{"formula": "GdZnPO", "sg": "R-3m", "case": "+1% uniaxial strain along [1-100]", "xc": "PBEsol", "⟨ε_⊥⟩ [%]": -0.262}
{"formula": "TaNbCN", "sg": "P-6", "case": "-1% uniaxial strain along [0001]", "xc": "PBE", "⟨ε_⊥⟩ [%]": 0.231}
{"formula": "NdMn2Si2", "sg": "I4/mmm", "case": "+0.75% uniaxial strain along [110]", "xc": "PBEsol", "⟨ε_⊥⟩ [%]": -0.153}
{"formula": "InGaNAs", "sg": "R3m, #160", "case": "under uniaxial strain of -1% in the [0001] direction", "xc": "PBE", "⟨ε_⊥⟩ [%]": 0.220}
{"formula": "2H-SiC", "sg": "P63mc, #186", "case": "under uniaxial strain of -2% in the [1-100] direction", "xc": "PBE", "⟨ε_⊥⟩ [%]": 0.287}
{"formula": "TiSn3S8", "sg": "R-3m", "case": "+1% uniaxial strain along [11-20]", "xc": "PBEsol", "⟨ε_⊥⟩ [%]": -0.237}
{"formula": "ordered Si0.5Ge0.25Sn0.25", "sg": "P3m1, #156", "case": "under uniaxial strain of +0.8% in the [11-20] direction", "xc": "PBEsol", "⟨ε_⊥⟩ [%]": -0.179}
{"formula": "Ag2Cu2Al", "sg": "R3m, #160", "case": "under uniaxial strain of +1.2% in the [0001] direction", "xc": "PBEsol", "remark": "doubtful", "⟨ε_⊥⟩ [%]": -0.384}